Simulation summary

When a Ga atom (neighbours O at 1.79, 1.83, 1.90 and 1.93 Å; nearest metal Ga at 2.91 Å) in amorphous gallium-zinc oxide (1:1 Ga:Zn) (quenched sample no. 4, free of defects) is calculated with LAK ΔSCF on r2SCAN geometries (remark: not checked against measurements; a learned potential made the glass), the gallium 2p core-level binding energy minus its mean value in the film without defects is -0.02 eV.
When a Ga atom (neighbours O at 1.86, 1.88 and 1.94 Å; H at 1.56 Å; nearest metal Ga at 3.13 Å; 1.56 Å from the defect) at an O vacancy holding one H (charge -1; as H on metal; the missing O was bonded to 3 Ga; nearest metals Ga at 1.5 Å, Ga at 1.7 Å, Ga at 2.1 Å, Zn at 3.6 Å and Ga at 3.6 Å) in amorphous gallium-zinc oxide (2:1 Ga:Zn) is calculated with HSE06 ΔSCF on r2SCAN geometries (remark: not checked against measurements; a learned potential made the glass; metals trap two of the electrons; without the cell's charged background, about 0.2 eV higher per unit of positive charge), the gallium 2p core-level binding energy minus its mean value in the film without defects is -0.21 eV.
We ran HSE06 ΔSCF on r2SCAN geometries on Cr on Ga's site in beta-Ga2O3 (C2/m) (charge +3, on the Ga site with 4 O at 1.84 to 1.87 Å, atom: Ga with 4 O at 1.81 to 1.98 Å, 3.1 Å from the defect) (remark: such values missed their lab check, which had only other elements) and found that its ΔEB(Ga 2p) relative to the same site in the perfect lattice is 1.41 eV and its Ga 2p BE shift referenced to the mean over Ga sites in the pristine host is 1.46 eV.
We ran r2SCAN ΔSCF on a Ga atom (with a share of the trapped electrons; neighbours O at 1.87, 1.89 and 1.94 Å; nearest metal Ga at 2.40 Å; 1.61 Å from the defect) at an O vacancy (charge 0; the missing O was bonded to 2 Ga and 1 Zn; nearest metals Ga at 1.6 Å, Ga at 1.7 Å, Zn at 2.6 Å, Ga at 3.0 Å and Ga at 3.3 Å) in amorphous Ga-Zn oxide (Ga:Zn = 5:1) (remark: not checked against measurements; a learned potential made the glass) and found that its gallium 2p core-level binding energy minus its mean value in the film without defects is -0.28 eV.
We ran r2SCAN ΔSCF on HSE06 geometries on a Ga atom (bonded to 3 N at 1.93 to 1.94 Å; 2.0 Å from the defect's centre; 6.2 Å into the GaN from the interface at the Ga face (0001) of GaN) at an N vacancy (charge +1; 6.2 Å into the GaN from the interface at the N face (000-1) of GaN) in a stack of pseudomorphic Al0.25Ga0.75N/GaN(0001) (remark: atoms' shifts narrowly missed their lab check; one small model of the interface; the alloy is an ordered stand-in) and found that its XPS binding-energy shift of Ga 2p from the same atom's defect-free value is 0.53 eV.
When a Ga atom (neighbours O at 1.90, 1.95, 1.95 and 2.04 Å; H at 1.70 Å; nearest metal Zn at 2.84 Å; 1.7 Å from the defect) at an O vacancy holding one H (charge +1; as H on metal; the missing O was bonded to 1 In, 1 Ga and 1 Zn; nearest metals Ga at 2.1 Å, Zn at 2.1 Å, In at 2.7 Å, Ga at 2.7 Å and Zn at 3.1 Å) in amorphous mixed oxide of indium, gallium and zinc in the atomic proportions 1:4:1 is calculated with HSE06 ΔSCF on r2SCAN geometries (remark: not checked against measurements; a learned potential made the glass; without the cell's charged background, about 0.2 eV higher per unit of positive charge), the gallium 2p core-level binding energy minus its mean value in the film without defects is -0.05 eV.
We ran r2SCAN ΔSCF on a Ga atom (neighbours O at 1.82, 1.82, 1.90 and 1.95 Å; nearest metal Ga at 2.79 Å; 1.64 Å from the defect) at an O vacancy (charge +2; the missing O was bonded to 2 In, 1 Ga and 1 Zn; nearest metals Ga at 1.6 Å, Zn at 1.9 Å, In at 2.5 Å, In at 2.7 Å and In at 3.3 Å) in amorphous mixed oxide of indium, gallium and zinc in the atomic proportions 2:1:2 (remark: not checked against measurements; a learned potential made the glass; includes a lasting rearrangement of the glass; without the cell's charged background, about 0.2 eV higher per unit of positive charge) and found that its gallium 2p core-level binding energy minus its mean value in the film without defects is 0.55 eV.
We ran LAK ΔSCF on r2SCAN geometries on a Ga atom (with a share of the trapped electrons; neighbours O at 1.90, 1.90, 1.93 and 1.95 Å; nearest metal In at 2.96 Å; 1.85 Å from the defect) at an O vacancy (charge 0; the missing O was bonded to 3 In and 1 Ga; nearest metals In at 1.7 Å, Ga at 1.8 Å, In at 2.2 Å, In at 2.6 Å and Ga at 3.0 Å) in amorphous indium-gallium oxide (1:1 In:Ga) (remark: not checked against measurements; a learned potential made the glass) and found that its gallium 2p core-level binding energy minus its mean value in the film without defects is -0.63 eV.